Q: What does GGA-PBEsol give for a neutral vacant oxygen site in CaRuO4 [I41, No. 80] (supercell size: 24 atoms, reference: pure elements)?
A: The defect formation enthalpy ΔH_f is 2.32 eV.

Task: estimate the HSE result for a neutral hydrogen interstitial in CdSn7O8 [Pmm2, No. 25] (supercell size: 32 atoms, reference: pure elements) (remark: doubtful: it includes the strain energy of another functional's geometry).
Answer: defect formation enthalpy ΔH_f 0.14 eV

Task: estimate the DFT-LDA result for a neutral Al-on-Ti antisite in TiAl2 [Pmmn] (24-atom cell, Al-rich) (remark: doubtful: it includes the strain energy of another functional's geometry).
Answer: defect formation enthalpy ΔH_f -0.45 eV

Q: What does r²SCAN+SOC give for a neutral vacant hafnium site (site 1 of 2) in Hf2ZrNbN4 [Pmm2, No. 25] (supercell size: 32 atoms, reference: pure elements) (remark: doubtful: it includes the strain energy of another functional's geometry)?
A: The defect formation enthalpy ΔH_f is 2.01 eV.

Task: estimate the HSE result for a neutral Cu-on-Sc antisite in Mg2ScCu [P4mm] (32-atom cell, from the pure elements) (remark: doubtful: it includes the strain energy of another functional's geometry).
Answer: defect formation enthalpy ΔH_f 0.89 eV

Task: estimate the r²SCAN result for a neutral Ca vacancy in CaMg4Ag2 [P42/mnm] (28-atom cell, from the pure elements).
Answer: defect formation enthalpy ΔH_f 2.58 eV

Q: What does DFT-LDA give for a neutral Bi vacancy (site 1 of 2) in CsRbCa2Bi2 [P4mm] (24-atom cell, from the pure elements) (remark: doubtful: it includes the strain energy of another functional's geometry)?
A: The defect formation enthalpy ΔH_f is 3.46 eV.

Task: estimate the r²SCAN+D4+SOC result for a neutral vacant sulfur site in spinel mercury indium sulfide (supercell size: 28 atoms, reference: pure elements).
Answer: defect formation enthalpy ΔH_f 1.86 eV

Q: What does MS0 give for a neutral La interstitial in Mg2La2Sb2N [I4/mmm] (35-atom cell, from the pure elements) (remark: doubtful: it includes the strain energy of another functional's geometry)?
A: The defect formation enthalpy ΔH_f is 3.11 eV.

Q: What does r²SCAN give for a neutral vacant bromine site (site 1 of 2) in Cu2HgBr3I [Cm, No. 8] (supercell size: 35 atoms, reference: pure elements)?
A: The defect formation enthalpy ΔH_f is 1.68 eV.

Task: estimate the r²SCAN result for a neutral vacant zinc site (site 3 of 3) in LaZn4 [Cmcm, No. 63] (30-atom simulation cell, Zn-rich chemical potentials).
Answer: defect formation enthalpy ΔH_f 1.30 eV

Q: What does GGA-PBEsol give for a neutral vacant strontium site in Sr2Zn4GaSn3 [P-4m2, No. 115] (supercell size: 30 atoms, reference: pure elements)?
A: The defect formation enthalpy ΔH_f is 2.97 eV.